First-principles data

formula & case & functional & remark & result \\
\hline
low-density amorphous structure of InGaZnO4 at 4.75 grams per cubic centimetre & O atom (bonded to 1 Ga and 3 Zn; 3.88 Å from the defect) at an O vacancy (charge +2; the missing O was bonded to 1 In, 1 Ga and 1 Zn; nearest metals Zn at 1.9 Å, In at 2.2 Å, Ga at 2.5 Å, Ga at 3.2 Å and Ga at 3.3 Å) & LAK on r²SCAN geometries & such values missed their lab check; a learned potential made the glass & NQCC C_Q for ¹⁷O 2.03 MHz \\
amorphous In-Ga oxide (In:Ga = 1:2) & O atom (bonded to 1 In and 3 Ga; 2.87 Å from the defect) at interstitial H (charge -1; as H on metal; nearest metals In at 1.9 Å, In at 1.9 Å, Ga at 2.7 Å, Ga at 2.8 Å and Ga at 3.3 Å) & LAK on r²SCAN geometries & such values missed their lab check; a learned potential made the glass; usually not the lowest form at this charge & NQCC C_Q for ¹⁷O 3.18 MHz \\
amorphous 2:3:1 indium-gallium-zinc oxide & O atom (bonded to 2 In and 2 Ga; 3.25 Å from the defect) at an O vacancy (charge +2; the missing O was bonded to 1 In, 1 Ga and 1 Zn; nearest metals In at 2.8 Å, Zn at 2.9 Å, Ga at 3.1 Å, In at 3.3 Å and Ga at 3.5 Å) & LAK on r²SCAN geometries & such values missed their lab check; a learned potential made the glass; includes a lasting rearrangement of the glass & NQCC C_Q for ¹⁷O -3.74 MHz \\
amorphous Ga-Zn-O with Ga:Zn = 1:5 & O atom (bonded to 1 Ga and 2 Zn at 1.83 to 1.94 Å), quenched structure 2, no defects & r²SCAN with semicore states & such values missed their lab check; a learned potential made the glass & NQCC C_Q for ¹⁷O 4.85 MHz \\
Ga2O3 (amorphous) & O atom (bonded to 3 Ga; 2.93 Å from the defect) at an O vacancy (charge +2; the missing O was bonded to 3 Ga; nearest metals Ga at 2.0 Å, Ga at 2.1 Å, Ga at 2.7 Å, Ga at 3.0 Å and Ga at 3.0 Å) & LAK on r²SCAN geometries & such values missed their lab check; a learned potential made the glass & NQCC C_Q for ¹⁷O 5.19 MHz \\
amorphous 4:1:1 indium-gallium-zinc oxide & O atom (bonded to 3 In; 1.87 Å from the defect) at interstitial H (charge -1; as a hydroxyl; nearest metals Ga at 2.3 Å, In at 2.4 Å, In at 2.6 Å, Zn at 2.7 Å and In at 2.7 Å) & r2SCAN meta-GGA & such values missed their lab check; a learned potential made the glass; metals trap two of the electrons, and in HSE06 such forms are almost never as stable as charge +1 & NQCC C_Q for ¹⁷O 3.57 MHz; EFG tensor asymmetry 0.72 \\
amorphous 3:2:1 indium-gallium-zinc oxide & O atom (bonded to 2 In and 1 Ga; 3.97 Å from the defect) at interstitial H (charge +1; as a hydroxyl; nearest metals Ga at 2.4 Å, In at 2.6 Å, In at 2.9 Å, In at 2.9 Å and In at 3.1 Å) & HSE06 on r²SCAN geometries & such values missed their lab check; a learned potential made the glass; includes a lasting rearrangement of the glass & NQCC C_Q for ¹⁷O 5.29 MHz \\
amorphous 2:2:1 indium-gallium-zinc oxide & O atom (bonded to 2 In and 1 Ga; 3.62 Å from the defect) at interstitial H (charge -1; as a hydroxyl; nearest metals Zn at 2.4 Å, Ga at 2.5 Å, In at 2.5 Å, In at 3.0 Å and Ga at 3.2 Å) & r2SCAN meta-GGA & such values missed their lab check; a learned potential made the glass; it may ionize in a larger cell; metals trap two of the electrons, and in HSE06 such forms are almost never as stable as charge +1 & NQCC C_Q for ¹⁷O 3.52 MHz; EFG tensor asymmetry 0.05 \\
amorphous 3:1:1 indium-gallium-zinc oxide & O atom (bonded to 4 In; 3.39 Å from the defect) at interstitial H (charge +1; as a hydroxyl; nearest metals Zn at 2.4 Å, In at 2.6 Å, Ga at 2.7 Å, In at 3.1 Å and In at 3.1 Å) & HSE06 on r²SCAN geometries & such values missed their lab check; a learned potential made the glass & NQCC C_Q for ¹⁷O -2.00 MHz \\
amorphous In-Zn-O with In:Zn = 1:5 & O atom (bonded to 4 Zn at 1.93 to 2.00 Å) (the lower in coupling of 2 such), quenched structure 1, no defects & r²SCAN with semicore states & such values missed their lab check; a learned potential made the glass & NQCC C_Q for ¹⁷O -2.28 MHz \\
amorphous In-Zn-O with In:Zn = 1:2 & O atom (bonded to 1 In and 3 Zn; 3.15 Å from the defect) at an O vacancy holding one H (charge -1; as H on metal; the missing O was bonded to 1 In and 3 Zn; nearest metals In at 1.9 Å, Zn at 1.9 Å, Zn at 2.3 Å, Zn at 2.4 Å and Zn at 3.6 Å) & r2SCAN meta-GGA & such values missed their lab check; a learned potential made the glass; it may ionize in a larger cell; metals trap two of the electrons, and in HSE06 such forms are almost never as stable as charge +1; the sign means little, as η is near 1 & NQCC C_Q for ¹⁷O 1.49 MHz; EFG tensor asymmetry 0.99 \\
amorphous In-Ga-O with In:Ga = 1:5 & O atom (bonded to 1 In and 2 Ga; 2.53 Å from the defect) at an O vacancy holding two H (charge 0; as two H on metals; the missing O was bonded to 3 Ga; nearest metals Ga at 2.0 Å, Ga at 2.0 Å, Ga at 2.5 Å, Ga at 3.2 Å and Ga at 3.6 Å) & HSE06 on r²SCAN geometries & such values missed their lab check; a learned potential made the glass & NQCC C_Q for ¹⁷O 6.27 MHz \\
amorphous In-Ga-Zn oxide (In:Ga:Zn = 1:1:4) & O atom (bonded to 1 In and 3 Zn; 3.33 Å from the defect) at an O vacancy (charge 0; the missing O was bonded to 1 In, 1 Ga and 1 Zn; nearest metals In at 1.9 Å, Zn at 2.0 Å, Ga at 2.0 Å, Zn at 3.2 Å and Zn at 3.3 Å) & HSE06 on r²SCAN geometries & such values missed their lab check; a learned potential made the glass; it may ionize in a larger cell & NQCC C_Q for ¹⁷O -2.05 MHz \\
amorphous 1:3:2 indium-gallium-zinc oxide & O atom (bonded to 3 Ga and 1 Zn; to 3 Ga without the defect; 3.72 Å from the defect) at interstitial H (charge -1; as a hydroxyl; nearest metals Zn at 2.2 Å, Ga at 2.5 Å, Ga at 2.7 Å, In at 2.8 Å and Ga at 3.0 Å) & LAK on r²SCAN geometries & such values missed their lab check; a learned potential made the glass; it may ionize in a larger cell; metals trap two of the electrons, and in HSE06 such forms are almost never as stable as charge +1; includes a lasting rearrangement of the glass & NQCC C_Q for ¹⁷O 3.67 MHz \\
In2O3 (amorphous) & O atom (bonded to 4 In at 2.12 to 2.27 Å), quenched structure 1, no defects & LAK on r²SCAN geometries & such values missed their lab check; a learned potential made the glass & NQCC C_Q for ¹⁷O 2.31 MHz \\
amorphous Ga-Zn-O with Ga:Zn = 5:1 & O atom (neighbours Ga at 1.85 Å (which has 4 O), Ga at 1.96 Å (4 O), Zn at 2.01 Å (4 O), Ga at 2.25 Å (5 O); 3.12 Å from the defect) at an O vacancy (charge +2; the missing O was bonded to 1 Ga and 2 Zn; nearest metals Ga at 2.3 Å, Zn at 2.9 Å, Ga at 2.9 Å, Zn at 2.9 Å and Ga at 3.3 Å) & LAK on r²SCAN geometries & such values missed their lab check; a learned potential made the glass & NQCC C_Q for ¹⁷O -3.23 MHz; EFG tensor asymmetry 0.30 \\